Computed values

* amorphous oxide of Ga and Zn in the atomic ratio 1:2, Ga atom (neighbours O at 1.83, 1.86, 1.87 and 1.91 Å; nearest metal Zn at 2.84 Å; 3.62 Å from the defect) at an O vacancy (charge +1; the missing O was bonded to 1 Ga and 2 Zn; nearest metals Zn at 1.6 Å, Ga at 1.8 Å, Zn at 2.4 Å, Ga at 3.2 Å and Zn at 3.4 Å): HSE06 on r2SCAN geometries (remark: not checked against measurements; a learned potential made the glass; this method's Ga and In couplings were 30 to 70% too small in two measured radicals; the isotropic part lacks core polarization; this form is never the stable one in HSE06) isotropic hyperfine coupling a_iso of gallium-69 -15.5 MHz, ⁶⁹Ga principal hyperfine coupling (smallest in magnitude) -14.7 MHz, ⁶⁹Ga hyperfine coupling Ayy (intermediate-magnitude principal value) -15.6 MHz, ⁶⁹Ga HFC tensor principal value of greatest magnitude -16.3 MHz
* amorphous Ga-Zn oxide (Ga:Zn = 1:1), Ga atom (neighbours O at 1.83, 1.83, 1.85 and 1.85 Å; nearest metal Ga at 3.04 Å; 4.7 Å from the defect) at an O vacancy holding one H (charge 0; as H on metal; the missing O was bonded to 2 Ga and 1 Zn; nearest metals Ga at 1.6 Å, Ga at 2.0 Å, Zn at 2.2 Å, Ga at 3.3 Å and Ga at 3.5 Å): LAK on r2SCAN geometries (remark: not checked against measurements; a learned potential made the glass; it may ionize in a larger cell; the isotropic part lacks core polarization; this form is never the stable one in HSE06) isotropic hyperfine coupling a_iso of gallium-69 88.0 MHz, ⁶⁹Ga principal hyperfine coupling (smallest in magnitude) 86.0 MHz, ⁶⁹Ga hyperfine coupling Ayy (intermediate-magnitude principal value) 86.0 MHz, ⁶⁹Ga HFC tensor principal value of greatest magnitude 93.0 MHz
* InGaZnO4 (amorphous), Ga atom (neighbours O at 1.83, 1.85, 1.88 and 1.90 Å; nearest metal In at 3.02 Å; 4.47 Å from the defect) at an O vacancy (charge +1; the missing O was bonded to 2 In and 2 Ga; nearest metals In at 2.0 Å, Ga at 2.1 Å, Ga at 2.3 Å, In at 2.6 Å and Zn at 2.9 Å): LAK on r2SCAN geometries (remark: not checked against measurements; a learned potential made the glass; it may ionize in a larger cell; the isotropic part lacks core polarization; this form is never the stable one in HSE06) isotropic hyperfine coupling a_iso of gallium-69 156 MHz, ⁶⁹Ga principal hyperfine coupling (smallest in magnitude) 150 MHz, ⁶⁹Ga hyperfine coupling Ayy (intermediate-magnitude principal value) 150 MHz, ⁶⁹Ga HFC tensor principal value of greatest magnitude 169 MHz
* amorphous oxide of Ga and Zn in the atomic ratio 5:1, Ga atom (neighbours O at 1.83, 1.83, 1.85 and 1.91 Å; nearest metal Ga at 2.96 Å; 3.72 Å from the defect) at an O vacancy (charge +1; the missing O was bonded to 2 Ga and 1 Zn; nearest metals Ga at 1.6 Å, Ga at 1.7 Å, Zn at 2.2 Å, Ga at 2.9 Å and Ga at 3.2 Å): DFT (r2SCAN) (remark: not checked against measurements; a learned potential made the glass; this method's Ga and In couplings were 30 to 70% too small in two measured radicals; the isotropic part lacks core polarization; this form is never the stable one in HSE06) isotropic hyperfine coupling a_iso of gallium-69 132 MHz, ⁶⁹Ga principal hyperfine coupling (smallest in magnitude) 129 MHz, ⁶⁹Ga hyperfine coupling Ayy (intermediate-magnitude principal value) 129 MHz, ⁶⁹Ga HFC tensor principal value of greatest magnitude 139 MHz
* Ga2O3 (amorphous), Ga atom (neighbours O at 1.80, 1.82, 1.84 and 1.85 Å; nearest metal Ga at 2.83 Å; 2.65 Å from the defect) at interstitial H (charge 0; as H on metal; nearest metals Ga at 1.8 Å, Ga at 2.2 Å, Ga at 2.6 Å, Ga at 2.8 Å and Ga at 3.4 Å): LAK on r2SCAN geometries (remark: a learned potential made the glass; the isotropic part lacks core polarization; this form is never the stable one in HSE06) isotropic hyperfine coupling a_iso of gallium-69 -19.9 MHz, ⁶⁹Ga principal hyperfine coupling (smallest in magnitude) -19.4 MHz, ⁶⁹Ga hyperfine coupling Ayy (intermediate-magnitude principal value) -19.5 MHz, ⁶⁹Ga HFC tensor principal value of greatest magnitude -20.7 MHz
* amorphous oxide of Ga and Zn in the atomic ratio 2:1, Ga atom (neighbours O at 1.79, 1.86, 1.93 and 1.96 Å; nearest metal Ga at 3.11 Å; 3.97 Å from the defect) at an O vacancy holding one H (charge 0; as H on metal; the missing O was bonded to 2 Ga and 2 Zn; nearest metals Zn at 1.7 Å, Ga at 2.1 Å, Zn at 2.4 Å, Ga at 2.5 Å and Ga at 3.5 Å): DFT (r2SCAN) (remark: not checked against measurements; a learned potential made the glass; this method's Ga and In couplings were 30 to 70% too small in two measured radicals; the isotropic part lacks core polarization; this form is never the stable one in HSE06) isotropic hyperfine coupling a_iso of gallium-69 104 MHz, ⁶⁹Ga principal hyperfine coupling (smallest in magnitude) 100 MHz, ⁶⁹Ga hyperfine coupling Ayy (intermediate-magnitude principal value) 101 MHz, ⁶⁹Ga HFC tensor principal value of greatest magnitude 111 MHz
* In-Ga-Zn oxide (amorphous, 1:2:1 metal atomic ratio), Ga atom (neighbours O at 1.87, 1.94, 2.00, 2.00 and 2.03 Å; nearest metal Ga at 2.95 Å; 1.85 Å from the defect) at an O vacancy (charge +1; the missing O was bonded to 3 Ga; nearest metals Ga at 1.8 Å, Ga at 1.9 Å, Ga at 2.1 Å, Zn at 2.7 Å and Ga at 3.6 Å): LAK on r2SCAN geometries (remark: not checked against measurements; a learned potential made the glass; the isotropic part lacks core polarization; this form is never the stable one in HSE06) isotropic hyperfine coupling a_iso of gallium-69 24.2 MHz, ⁶⁹Ga principal hyperfine coupling (smallest in magnitude) 11.3 MHz, ⁶⁹Ga hyperfine coupling Ayy (intermediate-magnitude principal value) 13.3 MHz, ⁶⁹Ga HFC tensor principal value of greatest magnitude 48.0 MHz
* In-Ga-Zn oxide (amorphous, 1:3:2 metal atomic ratio), Ga atom (neighbours O at 1.84, 1.85, 1.86 and 1.92 Å; nearest metal Zn at 2.82 Å; 4.86 Å from the defect) at an O vacancy holding one H (charge 0; as H on metal; the missing O was bonded to 1 Ga and 3 Zn; nearest metals Zn at 1.4 Å, Ga at 1.8 Å, Ga at 3.2 Å, Zn at 3.4 Å and Ga at 3.6 Å): DFT (r2SCAN) (remark: not checked against measurements; a learned potential made the glass; this method's Ga and In couplings were 30 to 70% too small in two measured radicals; the isotropic part lacks core polarization; this form is never the stable one in HSE06) isotropic hyperfine coupling a_iso of gallium-69 77.4 MHz, ⁶⁹Ga principal hyperfine coupling (smallest in magnitude) 74.6 MHz, ⁶⁹Ga hyperfine coupling Ayy (intermediate-magnitude principal value) 74.7 MHz, ⁶⁹Ga HFC tensor principal value of greatest magnitude 82.9 MHz
* amorphous In-Ga oxide (In:Ga = 1:5), Ga atom (neighbours O at 1.81, 1.84, 1.85 and 1.86 Å; nearest metal Ga at 2.84 Å; 2.88 Å from the defect) at interstitial H (charge 0; as unbonded H; nearest metals Ga at 2.2 Å, Ga at 2.9 Å, Ga at 3.0 Å, Ga at 3.1 Å and Ga at 3.1 Å): LAK on r2SCAN geometries (remark: a learned potential made the glass; the isotropic part lacks core polarization; this form is never the stable one in HSE06) isotropic hyperfine coupling a_iso of gallium-69 -22.7 MHz, ⁶⁹Ga principal hyperfine coupling (smallest in magnitude) -21.4 MHz, ⁶⁹Ga hyperfine coupling Ayy (intermediate-magnitude principal value) -23.0 MHz, ⁶⁹Ga HFC tensor principal value of greatest magnitude -23.8 MHz
* In-Ga-Zn oxide (amorphous, 2:1:1 metal atomic ratio), Ga atom (neighbours O at 1.83, 1.84 and 1.88 Å; nearest metal Zn at 2.89 Å; 1.74 Å from the defect) at an O vacancy (charge +1; the missing O was bonded to 1 In, 1 Ga and 1 Zn; nearest metals Ga at 1.7 Å, In at 1.9 Å, Zn at 2.0 Å, Ga at 3.2 Å and Zn at 3.5 Å): LAK on r2SCAN geometries (remark: not checked against measurements; a learned potential made the glass; the isotropic part lacks core polarization; this form is never the stable one in HSE06) isotropic hyperfine coupling a_iso of gallium-69 728 MHz, ⁶⁹Ga principal hyperfine coupling (smallest in magnitude) 683 MHz, ⁶⁹Ga hyperfine coupling Ayy (intermediate-magnitude principal value) 685 MHz, ⁶⁹Ga HFC tensor principal value of greatest magnitude 817 MHz
* In-Ga-Zn oxide (amorphous, 1:4:1 metal atomic ratio), Ga atom (neighbours O at 1.83, 1.88, 1.89 and 1.96 Å; nearest metal Ga at 2.94 Å; 1.82 Å from the defect) at an O vacancy (charge +1; the missing O was bonded to 1 In and 2 Ga; nearest metals Ga at 1.8 Å, Ga at 1.9 Å, In at 2.2 Å, Ga at 3.0 Å and Ga at 3.2 Å): DFT (r2SCAN) (remark: not checked against measurements; a learned potential made the glass; this method's Ga and In couplings were 30 to 70% too small in two measured radicals; the isotropic part lacks core polarization; this form is never the stable one in HSE06) isotropic hyperfine coupling a_iso of gallium-69 318 MHz, ⁶⁹Ga principal hyperfine coupling (smallest in magnitude) 299 MHz, ⁶⁹Ga hyperfine coupling Ayy (intermediate-magnitude principal value) 301 MHz, ⁶⁹Ga HFC tensor principal value of greatest magnitude 355 MHz
* In-Ga-Zn oxide (amorphous, 5:1:3 metal atomic ratio), Ga atom (neighbours O at 1.82, 1.86 and 1.87 Å; nearest metal Zn at 2.63 Å; 1.84 Å from the defect) with the most spin in its sphere at an O vacancy (charge +1; the missing O was bonded to 2 In, 1 Ga and 1 Zn; nearest metals Ga at 1.8 Å, Zn at 2.0 Å, In at 2.5 Å, In at 3.0 Å and Ga at 3.5 Å): HSE06 on r2SCAN geometries (remark: not checked against measurements; a learned potential made the glass; this method's Ga and In couplings were 30 to 70% too small in two measured radicals; the isotropic part lacks core polarization; this form is never the stable one in HSE06) isotropic hyperfine coupling a_iso of gallium-69 1403 MHz, ⁶⁹Ga principal hyperfine coupling (smallest in magnitude) 1324 MHz, ⁶⁹Ga hyperfine coupling Ayy (intermediate-magnitude principal value) 1325 MHz, ⁶⁹Ga HFC tensor principal value of greatest magnitude 1558 MHz
* amorphous In-Ga-Zn oxide (In:Ga:Zn = 1:3:6), Ga atom (neighbours O at 1.81, 1.81 and 1.81 Å; nearest metal Ga at 2.73 Å; 1.76 Å from the defect) at an O vacancy (charge +1; the missing O was bonded to 2 Ga and 1 Zn; nearest metals Ga at 1.6 Å, Ga at 1.8 Å, Zn at 2.5 Å, Ga at 3.4 Å and Zn at 3.5 Å): DFT (r2SCAN) (remark: not checked against measurements; a learned potential made the glass; this method's Ga and In couplings were 30 to 70% too small in two measured radicals; the isotropic part lacks core polarization; this form is never the stable one in HSE06) isotropic hyperfine coupling a_iso of gallium-69 460 MHz, ⁶⁹Ga principal hyperfine coupling (smallest in magnitude) 407 MHz, ⁶⁹Ga hyperfine coupling Ayy (intermediate-magnitude principal value) 409 MHz, ⁶⁹Ga HFC tensor principal value of greatest magnitude 566 MHz